PBEsol gives orthorhombic Pca2₁ Hf₀.₅Zr₀.₅O₂ ((111)-oriented film at +1% epitaxial strain, biaxial, one Hf₁₆Zr₁₆O₆₄ special quasirandom structure, uniform switching in which polar layers become spacers and vice versa) (remark: the same calculation in r2SCAN+rVV10 missed its lab check; another path to the same state is lower; real films switch at far lower fields) an intrinsic coercive field from the path's steepest slope (forward) of 15.6 MV/cm and an intrinsic coercive field from the path's steepest slope (backward) of 15.0 MV/cm. r²SCAN+rVV10 gives orthorhombic Pca2₁ ZrO₂ ((111) film, ε_biax = +1%, homogeneous ferroelectric switching, oxygen-crossing path, Pbcm intermediate structure) (remark: this method missed its lab check; real films switch at far lower fields) an intrinsic coercive field from the path's steepest slope (forward) of 14.3 MV/cm and an intrinsic coercive field from the path's steepest slope (backward) of 14.3 MV/cm. LDA predicts that Sc-doped wurtzite AlN with Sc on 16.7% of cation sites (film orientation (0001), biaxial strain -3%, one Al₄₀Sc₈N₄₈ SQS, switching path: uniform, via layered hexagonal) (remark: the same calculation in r2SCAN+rVV10 missed its lab check; real films switch at far lower fields) has an intrinsic coercive field from the path's steepest slope (forward) of 43.1 MV/cm and an intrinsic coercive field from the path's steepest slope (backward) of 43.3 MV/cm. r2SCAN gives Pca2₁ HfO₂ with 9.38% Ba on cation sites, compensated by vacancies on 4.69% of O sites (mechanically free, single SQS configuration Hf₂₉Ba₃O₆₁, uniform polarization flip, spacer layers turn polar and polar layers turn into spacers) (remark: the same calculation in r2SCAN+rVV10 missed its lab check; a more distorted form of the stress-free polar phase is lower; includes an atom's hop to another site; another path to the same state is lower; real films switch at far lower fields) an intrinsic coercive field from the path's steepest slope (forward) of 10.7 MV/cm and an intrinsic coercive field from the path's steepest slope (backward) of 9.7 MV/cm.